Compound	System	Theory	Remark	Pseudocubic short-axis length [Å]	Intermediate pseudocubic lattice constant [Å]	Pseudocubic long-axis length [Å]
antipolar o-Hf0.5Zr0.5O2 (Pbca) with Ti substituted at 12.5% of the cation sites	clamped to the polar phase's (001) plane at 0% biaxial strain, in its own lowest orientation, one quasi-random Hf14Zr14Ti4O64 cell	PBEsol	not checked against measurements	4.966	4.992	5.225
(Sc, W):Hf0.5Zr0.5O2, antipolar orthorhombic Pbca, Sc/(all cations) = 12.5%, W/(all cations) = 6.25%	stress-free, one quasi-random Hf13Zr13Sc4W2O64 cell	PBEsol	not checked against measurements	4.990	5.045	5.215
polar orthorhombic (Pca21) HfO2 with Sc on 6.25% of the cation sites and compensating vacancies on 1.56% of the O sites	clamped to the polar phase's (111) plane at -1% biaxial strain, in its own lowest orientation, one quasi-random Hf30Sc2O63 cell	r2SCAN	not checked against measurements	5.019	5.053	5.214
monoclinic (P21/c) Hf0.5Zr0.5O2 with La on 12.5% of the cation sites, Ti on 6.25% of the cation sites and compensating vacancies on 3.12% of the O sites	stress-free, one quasi-random Hf13Zr13La4Ti2O62 cell	HSE06	not checked against measurements	5.184	5.207	5.360
orthorhombic antipolar HfO2 (space group No. 61, Pbca) containing yttrium on 6.25% of its cation sites and charge-balancing oxygen vacancies on 1.56% of its O sites	clamped to the polar phase's (001) plane at -3% biaxial strain, in its own lowest orientation, one quasi-random Hf30Y2O63 cell	r²SCAN+rVV10	not checked against measurements	4.883	5.087	5.287
HfO2, antipolar o-phase (Pbca), Sr on 3.12% of cation sites, 1.56% of O sites vacant for charge compensation and another 1.56% of O sites vacant without compensation	stress-free, one quasi-random Hf31SrO62 cell	r2SCAN	not checked against measurements	5.012	5.088	5.244
orthorhombic antipolar HfO2 (space group No. 61, Pbca) containing neodymium on 6.25% of its cation sites and charge-balancing oxygen vacancies on 1.56% of its O sites	clamped to the polar phase's (001) plane at -2% biaxial strain, in its own lowest orientation, one quasi-random Hf30Nd2O63 cell	r²SCAN+rVV10	not checked against measurements	4.940	5.153	5.255
polar Pca2₁ orthorhombic Hf0.5Zr0.5O2	clamped to the polar phase's (101) plane at +1% biaxial strain, in its own lowest orientation, one quasi-random Hf16Zr16O64 cell	r²SCAN+rVV10	not checked against measurements	5.053	5.090	5.272